Compound; Symmetry; System; Theory; Result
beta-silicon nitride; -; (0001)-plane biaxial strain: +3.6%, cell clamped out of plane; GGA-PBEsol; "⟨dNN⟩ 1.771 angstrom; shortest center-to-vertex distance in the N coordination polyhedron 1.768 angstrom; longest N–X distance (X = first-shell neighbor) 1.792 angstrom"
β-H₂CoO₂; -; (0001)-plane biaxial strain: -1.5%, cell clamped out of plane; r²SCAN+rVV10; "⟨dNN⟩ 1.189 angstrom; shortest center-to-vertex distance in the O coordination polyhedron 0.968 angstrom; longest O–X distance (X = first-shell neighbor) 0.968 angstrom"
orthorhombic TiVGe₂; Pmm2; +0.75% [001]/[010] shear strain; GGA-PBE; "⟨dNN⟩ 2.652 angstrom; shortest center-to-vertex distance in the Ti coordination polyhedron 2.681 angstrom; longest Ti–X distance (X = first-shell neighbor) 2.946 angstrom"
cubic La₄Rh₃; I-43d; (110)-plane biaxial strain: +1.5%, cell clamped out of plane; r²SCAN; "⟨dNN⟩ 2.847 angstrom; shortest center-to-vertex distance in the La coordination polyhedron 2.843 angstrom; longest La–X distance (X = first-shell neighbor) 2.868 angstrom"
monoclinic HfSn₃O₈; Pm; with the lattice vectors of HfTi₃O₈; GGA-PBEsol; "⟨dNN⟩ 1.966 angstrom; average distance from the Sn site to its 5 nearest neighbors 2.015 angstrom"
monoclinic ordered NbAs₀.₂₅P₀.₇₅; C2; +1.5% [001]/[010] shear strain; r²SCAN; "⟨dNN⟩ 2.540 angstrom; shortest center-to-vertex distance in the Nb coordination polyhedron 2.522 angstrom; longest Nb–X distance (X = first-shell neighbor) 2.601 angstrom"
monoclinic In₅AlP₄As₂; Cm; with the lattice vectors of Ga₅AlP₄As₂; GGA-PBEsol; "⟨dNN⟩ 2.352 angstrom; average distance from the In site to its 4 nearest neighbors 2.436 angstrom"
trigonal ordered GaTe₀.₁₂₅Se₀.₈₇₅; P3m1; +1.5% [11-20] uniaxial strain, lateral dimensions fixed; PBE+D3(BJ); "⟨dNN⟩ 2.476 angstrom; shortest center-to-vertex distance in the Te coordination polyhedron 2.614 angstrom; longest Te–X distance (X = first-shell neighbor) 2.619 angstrom"